DFT results

TlMnVCl$_6$ (P312, no. 149) / DFT (PBEsol) / magnetic moment per atom 0.78 μB per atom
TlHgCl3 (Pnma), (001) surface, 13.9 Å film / DFT (PBEsol) / mean distance to the closest neighbouring atom 2.609 Å / extent of the slab's atomic coordinates along the surface normal 12.55 Å / shortest interatomic distance 2.374 Å
SrTlO$_2$Br(010) surface (P2$_1$/m, no. 11), 8.7 Å thick film / LAK / calculated minimum vertical band gap 2.616 eV
Nb$_3$VTe$_8$, substitutional Sb impurity at the Te site (next to 2 Nb and 1 V) in a sheet, x_Sb = 4.17% / r2SCAN meta-GGA (remark: not the ground state; doubtful: the cells may differ in a second way, such as a distortion that only some of them made, so their differences needn't come from the stated change) / DOS near E$_F$ (about ±0.4 eV) 0.426 states/eV per atom / spin polarization near the Fermi level 16.11 % / total spin moment per cell 6.925 Bohr magnetons / largest single-site spin moment (m$_{max}$) 2.178 Bohr magnetons
Ag3PO4 (R3c), Ge substituting for P, 1 in 8 / HSE06 hybrid DFT (remark: doubtful: the run may have ended in a false, metastable or unconverged electronic or spin state) / calculated widest band gap in the vicinity of the Fermi level 1.781 eV / calculated gap between the highest occupied and lowest unoccupied levels 0.000 eV
Ti$_5$In$_6$(001) surface (Immm, no. 71), 19.8 Å thick film / WC / DOS near E$_F$ (about ±0.2 eV) 1.036 states/eV per atom
lithium permanganate (Cmcm, no. 63), neutral Mn-on-Li antisite, 48-atom supercell / r2SCAN meta-GGA / total spin moment per cell 6 Bohr magnetons / largest single-site spin moment (m$_{max}$) 3.454 Bohr magnetons
KInSe(110) surface (Cmcm, no. 63), 11.8 Å thick film / optB88-vdW (remark: doubtful: it includes the strain energy of another functional's geometry) / γ$_{surf}$ 0.59 J/m²